Simulation summary

Formula & Space group & System & Theory & Remark & Result \\
\hline
m-HfO$_{2}$ & - & substitutional Lu on the Hf site paired with substitutional S on the O site, charge 0, spin 1/2, on the O site with 3 Hf at a mean 2.08 Å, about C1 symmetry, nucleus: Hf with 6 O at 2.05 to 2.23 Å and 1 S at 2.44 Å, 2.44 Å from the atom with the most spin & DD-PBE0 on HSE06 geometries & this charge is never the stable one; the isotropic part lacks core polarization & isotropic ¹⁷⁷Hf hyperfine coupling a 7.25 MHz; axial ¹⁷⁷Hf hyperfine coupling b (A∥ = a + 2b) 2.86 MHz \\
amorphous HfO$_{2}$/amorphous InGaZnO$_{4}$ heterostructure & - & Hf atom (bonded to 6 O at 1.98 to 2.29 Å; 2.3 Å from the defect's centre; 0.5 Å into the amorphous HfO2 from the interface) at an O vacancy (charge +2; 0.9 Å into the amorphous InGaZnO4 from the interface) in a stack & HSE06 & one small model of the interface; includes a wider rearrangement of the stack & intrinsic-atomic-orbital (IAO) charge of Hf (ground state) 1.57 e \\
vapor-phase conversion of HfF$_{4}$ and GeH$_{3}$ into HfF$_{3}$ and GeH$_{3}$F by an abstraction mechanism & - & - & CCSD(T)//ωB97X-D3(BJ) & the same calculation in ωB97M-V missed its lab check on transition metals' reaction enthalpies; strong spin-orbit coupling is left out & reaction enthalpy at 298 K 135.3 kJ/mol \\
Co–Cl bond cleavage CoCl* → Co* + Cl* on the Co/Si-terminated (110) face of CoSi$_{2}$ & - & - & rev-vdW-DF2 & this method missed its lab check & activation barrier from the adsorbed reactant 0.05 eV \\
ZB InP & - & substitutional Nb on the In site, net spin moment: 1 μB for charge +1, 2 μB for charge 0 & r2SCAN + one-dimensional multiphonon theory with HSE06 coupling & from an extrapolated curve; other routes probably dominate; such values missed their lab check badly, and real capture can be far faster & direct multiphonon capture cross-section at 300 K (hole capture at charge 0) 5.5e-21 cm² \\
amorphous phase of LaAlO$_{3}$ & - & reaction Al-O + H2 → Al-H + H-O of one molecule with one Al-O bond, for cleavage of one typical Al–O bond of length 1.76 Å, Al center bound to 4 O, departing O bound to 2 Al and 1 La, angles at O of 113° and 125° to the bond & transition-state theory on r2SCAN+rVV10 & not checked against measurements; a learned potential made the glass; other bonds change too; the search is unsure in glasses with a metal; includes the molecule's move from another atom, where it may react more easily; the attacked bond doesn't fully break; no tunnelling or back reaction & log10 of the rate constant in s⁻¹ (once the molecule is beside the bond, 400 °C) 4.1; log10 of the rate constant in s⁻¹ (once the molecule is beside the bond, 900 °C) 7.9 \\
reaction Ir(EtCp)(chd)* → Ir(EtCp)* + chd* on Ir(111) precovered with 5.6 CO per nm² & - & 1.61 nm² cell, chd: 1,3-cyclohexadiene & harmonic transition-state theory on r2SCAN+rVV10//rev-vdW-DF2 & the same calculation in rev-vdW-DF2 missed its lab check on clean surfaces' barriers; the barrier may be too high, as the path starts above the reactants' lowest state; DFT didn't follow the whole path; may be too fast, as any rise to the separated fragments isn't counted & log10 of the forward rate constant in s⁻¹ (200 °C) -2.0; log10 of the forward rate constant in s⁻¹ (300 °C) 0.6; log10 of the forward rate constant in s⁻¹ (400 °C) 2.4 \\
Cl at the coincidence interface of Mo(110) with two sheets of graphene & - & one solute atom per 1.12 nm², matched at 16:22 surface cells, rotated by 6.2°, graphene strained by -0.1% and -2.6% & rev-vdW-DF2 & not checked against measurements; an idealized interface, with no sites tried inside the graphene; a lower, rearranged form isn't counted & segregation energy from a substitutional site in bulk Mo (negative if bound) (most stable site) -3.11 eV \\
4H-SiC & - & substitutional Cl on the C site paired with substitutional Ti on the Si site, 4H polytype, charge +1, spin 1, on the quasi-cubic site of C and the quasi-cubic site of Si, about Cs symmetry, nucleus: Si with 4 C at 1.87 to 1.90 Å, 4.8 Å from the atom with the most spin, mean of 2 alike & r2SCAN on HSE06 geometries & the ground state is unsure & net spin on the atom (in its Voronoi cell) 0.019 electrons \\
Sc-substituted Pbca HfO$_{2}$ (antipolar orthorhombic), Sc/(all cations) = 6.25%, compensating O vacancy site fraction = 1.56% & - & epitaxially strained to the (111) plane of the polar phase at +3% biaxial strain, in its own lowest-energy orientation, single Hf$_{30}$Sc$_{2}$O$_{63}$ SQS & PBEsol & not checked against measurements & shortest edge of the pseudocubic cell 5.072 Å; middle edge of the pseudocubic cell 5.104 Å; longest edge of the pseudocubic cell 5.287 Å \\
MgO(111) hydroxylated to 13.1 bridging OH per nm² & - & gain peak (mostly the rock of CH3 bonded to N) in the infrared difference spectrum (after less before, reacting groups only, field normal to the surface, 20 cm-1 line width) of the step O-H* + Hf(NMe2)4 → O-Hf(NMe2)3* + HNMe2, lateral cell size 0.9 nm² & r2SCAN+rVV10 & such values missed their lab check in r2SCAN+rVV10; the product may have lower forms & harmonic wavenumber 1260 cm-1 \\
(0001)-oriented α-Al$_{2}$O$_{3}$ with a hydroxylated surface (15.3 bridging OH sites/nm²) & - & band of the Hf-O stretch of O bonded to two Al and Hf (mixed with the Al-O stretch of O bonded to two Al and Hf; one mode per cell) at the reacting site before the step O-H* + O-HfCl3* → (O)2HfCl2* + HCl (earlier: HfCl4 binds at O-H and loses Cl as HCl), lateral cell size 1.4 nm² & PBEsol & not checked against measurements & infrared intensity (per cell, field normal to the surface) 87 km/mol \\
amorphous In-Zn oxide (In:Zn = 5:1) & - & In atom (bonded to 6 O; 3.86 Å from the defect) at an O vacancy holding one H (charge -1; as H on metal; the missing O was bonded to 3 In; nearest metals In at 1.8 Å, In at 2.1 Å, In at 2.4 Å, In at 3.4 Å and In at 3.6 Å) & r²SCAN & such values missed their lab check, which had only other elements; a learned potential made the glass; it may ionize in a larger cell; metals trap two of the electrons, and in HSE06 such forms are almost never as stable as charge +1 & quadrupole coupling C_Q of ¹¹⁵In 237 MHz; field-gradient asymmetry η 0.80 \\
amorphous In-Ga-Zn oxide (In:Ga:Zn = 5:1:6) & - & O atom (of a hydroxyl; neighbours Zn at 2.01 Å (which has 4 O), Zn at 2.08 Å (4 O), Zn at 2.14 Å (5 O); H at 0.974 Å; 0.97 Å from the defect) at interstitial H (charge +1; as a hydroxyl; nearest metals Zn at 2.5 Å, Zn at 2.5 Å, Zn at 2.5 Å, Zn at 2.6 Å and Zn at 2.8 Å), 1 eV broadening, energy scale calibrated to ZnO's measured peak & r2SCAN with a full core hole & not checked against measurements; a learned potential made the glass; includes a lasting rearrangement of the glass & peak cross-section of the O K-edge absorption (the only peak) 1.71 Mb \\
Ta$_{5}$N$_{6}$ & P6$_{3}$/mcm & V_N–H complex, H adjacent to 4 Ta, relative to the defect-free crystal and gas-phase H$_{2}$, pure N as reservoir for the removed N & PBEsol on rescaled r2SCAN geometries & not checked against measurements; the real crystal is probably full of vacancies, unlike this ideal one & solution energy (without zero-point energy) 2.23 eV; solution energy (with zero-point energy from r2SCAN) 2.28 eV \\
the reaction SiH3CH3* → SiH2CH3* + H* on Si-terminated PtSi(011) (axes b < a < c) precovered with 5.1 F per nm² & - & 1.58 nm² cell & optB88-vdW//rev-vdW-DF2 & not checked against measurements; it may split as it lands & reaction energy (each species adsorbed separately) 0.07 eV \\
protonolysis reaction ReCl$_{5}$ + (CH$_{3}$)$_{3}$CNH$_{2}$ → Re((CH$_{3}$)$_{3}$CNH)Cl$_{4}$ + HCl in the gas phase & - & - & ωB97M-V//ωB97X-D3(BJ) (ωB97X-V for some structures) & - & Eckart tunneling factor at the highest transition state (100 °C) 0.96; Eckart tunneling factor at the highest transition state (200 °C) 0.94; Eckart tunneling factor at the highest transition state (300 °C) 0.93; Eckart tunneling factor at the highest transition state (400 °C) 0.93 \\
gaseous Sc(OH)(OEt)2 & - & name: diethoxo(hydroxo)scandium & G0W0@ωB97X-D3(BJ)//ωB97X-D3(BJ) & not checked against measurements & binding energy of occupied level 1 (counted from the highest, with levels of like energy grouped) 9.8 eV; binding energy of occupied level 2 (counted from the highest, with levels of like energy grouped) 10.2 eV; binding energy of occupied level 3 (counted from the highest, with levels of like energy grouped) 11.2 eV; binding energy of occupied level 4 (counted from the highest, with levels of like energy grouped) 13.1 eV; binding energy of occupied level 5 (counted from the highest, with levels of like energy grouped) 13.4 eV; binding energy of occupied level 6 (counted from the highest, with levels of like energy grouped) 14.0 eV \\
SiO$_{2}$ on InGaZnO$_{4}$ (both amorphous, model 2) & - & In atom (bonded to 5 O at 2.05 to 2.21 Å; 1.8 Å from the defect's centre; 1.4 Å into the amorphous InGaZnO4 from the interface) at a Ga vacancy with added H (charge -2; 1.1 Å into the amorphous InGaZnO4 from the interface) in a stack & HSE06 & one small model of the interface; includes a wider rearrangement of the stack; atoms move off their sites & intrinsic-atomic-orbital (IAO) charge of In (ground state) 1.25 e \\
Ni$_{3}$Si & Pm-3m & mode I cleavage on (111), Cu₃Au-type, interplanar spacing 2.00 Å at the cut, Ni and Si exposed on both fracture surfaces & r²SCAN & not checked against measurements; r2SCAN probably overstates the clean faces' magnetism & relaxed work of separation (both faces together, in the 1×1 cell) 4.29 J/m²; rigid work of separation (both faces together, unrelaxed) 4.31 J/m²; peak traction (in rigid separation) 33.2 GPa; opening at the peak traction 0.45 Å; rigid work of separation per broken bond 0.47 eV \\
regular-density glassy SiO$_{2}$ (structure created by bond switching) & - & reaction Si-O + HBr → Si-Br + H-O of one molecule with one Si-O bond, product state for one 1.62 Å Si–O bond chosen for a low-energy transition state, attacked Si bonded to 4 O, leaving O bonded to 2 Si with a bond angle of 122° & r2SCAN+rVV10 & the glass is a bond-switching model; the attacked bond doesn't fully break & Bader charge of the attacked Si 3.18 e; Bader charge of the leaving O -1.55 e; Bader charge of the molecule's Br -0.69 e; Bader charge of the transferred H 0.70 e \\
ZnInGaO4 & R3m & Pb on Zn's site, ordered model, charge +2, no free-carrier scattering, averaged over directions & r2SCAN + T-matrix and Boltzmann transport & this method missed its lab check on dopants that give free carriers; the defect's scattering is probably a little low; the real, disordered material conducts heat much less well & lattice thermal conductivity at 300 K (1e17 defects/cm³) 24.0 W/(m K); lattice thermal conductivity at 300 K (1e18 defects/cm³) 23.7 W/(m K); lattice thermal conductivity at 300 K (1e19 defects/cm³) 22.1 W/(m K); lattice thermal conductivity at 300 K (1e20 defects/cm³) 16.4 W/(m K); lattice thermal conductivity at 300 K (1e21 defects/cm³) 8.34 W/(m K) \\
CCHCHCC adsorbate on the IrAl(110) slab with mixed Al–Ir termination and a pre-existing Al adlayer of 15.6 atoms/nm² & - & simulation cell of 1.02 nm² in the surface plane & rev-vdW-DF2 & this method missed its lab check on clean surfaces; the surface itself rearranges & formation energy (against CH4(g) and H2(g)) 6.83 eV; change in adsorption energy from the clean surface (positive if weaker) -0.12 eV \\
the product complex of the gas-phase ligand exchange HfH(CH3O)3 + SiH4 → HfH2(CH3O)2 + SiH3OCH3 & - & singlet & ωB97M-V//ωB97X-D3(BJ) & not checked against measurements & enthalpy at 298 K relative to the separated reactants 33.7 kJ/mol \\
amorphous indium-gallium oxide (1:5 In:Ga) & - & O atom (neighbours Ga at 1.83 Å (which has 5 O), Ga at 1.89 Å (4 O), Ga at 1.99 Å (6 O)), pristine, quenched model 2, 1 eV broadening, energies calibrated against the measured ZnO peak & r2SCAN with half a core hole & not checked against measurements; a learned potential made the glass & peak cross-section of the O K-edge absorption (1st of 2 peaks) 1.22 Mb; peak cross-section of the O K-edge absorption (2nd of 2 peaks) 0.90 Mb \\
diffusion of the pair of substitutional Si and a vacancy on Ta sites along the (10-13) twin boundary in WC-type TaN & - & - & RPBE & not checked against measurements; not relaxed in its magnetic state & migration barrier in the easiest direction minus the bulk's -0.98 eV; migration barrier in the easiest direction minus the bulk's, plus the segregation energy -3.96 eV \\
zinc-blende GaAs & F-43m & interstitial Ti, net spin 2 μB at charge +2 and 3 μB at charge +1 & DD-r2SCAN & - & transition level above valence band (+2/+1) 0.51 eV; transition level below conduction band (+2/+1) 0.84 eV \\
Si-H bond oxidation by H$_{2}$O$_{2}$ together with F⁻ in water, with the Si(SiH$_{3}$)$_{2}$F-H cluster representing silicon & - & 3 additional explicit water molecules, 1 M preassociated etchant, stepwise oxidation & LC-ωPBE-D3(BJ)/SMD//B3LYP-D4 & this method missed its lab check; no saddle was found, so a constrained structure stands in for it & Gibbs energy of the first transition state relative to the separated reactants (Si-O forms and H transfer, 25 °C) 30.1 kJ/mol \\
Si–Ge bond-breaking reaction in the etching of SiGe by aqueous HF$_{2}$⁻ with NH$_{4}$⁺, modeled by the SiH$_{2}$(OH)-GeH$_{3}$ cluster & - & with 3 extra water molecules treated explicitly, 1 mol L⁻¹ preassembled etchant, via an associative pathway & ωB97M-V/SMD//B3LYP-D4 & this method missed its lab check; ωB97M-V's barriers for Ge and SiGe are far above those from measured etch rates & Gibbs energy barrier at 25 °C (largest rise from the reactants or any minimum reached first) 57.3 kJ/mol; log10 of the Eyring rate per bond in s⁻¹ (25 °C, 1 mol/L of preassociated etchant) 2.8 \\
wurtzite AlN & P63mc & B on Al's site next to interstitial N, charge 0, spin 1/2, about Cs symmetry, nucleus: Al with 4 N at 1.88 to 1.91 Å, 4.21 Å from the atom with the most spin, mean of 2 alike & HSE06 & the isotropic part lacks core polarization & isotropic ²⁷Al hyperfine coupling a 4.91 MHz; axial ²⁷Al hyperfine coupling b (A∥ = a + 2b) 0.58 MHz \\
HfF4(100) & - & ligand transfer F* + GaCl3 → Cl* + GaFCl2, which hands Cl to a top Hf atom (originally bonded to 6 F), 1.52 nm² cell & r2SCAN+rVV10 & - & Cl-Hf distance at the transition state (a bond that the reaction forms) 2.43 Å; Ga-F distance at the transition state (a bond that the reaction forms) 1.90 Å; Ga-Cl distance at the transition state (a bond that the reaction breaks) 2.70 Å; F-Hf distance at the transition state (a bond that the reaction breaks) 2.13 Å; lower bound on the transition state's imaginary frequency 69 cm-1 \\
ZrC & Fm-3m & substitutional Ag on the C site, chemical potentials bounded by the elemental phases or spontaneous vacancy formation, competing compounds not considered & optB86b-vdW on r2SCAN geometries & not checked against measurements & solution energy (Zr-rich, Ag from bulk Ag) 3.22 eV; solution energy (C-rich, Ag from bulk Ag) 4.40 eV \\